Simulation summary

Within AM05, Ti10SiGe (C2/m) (remark: doubtful: it includes the strain energy of another functional's geometry) is found to have a mixing energy relative to Ti5Si and Ti5Ge in the Cmmm structure of 0.919 meV/atom.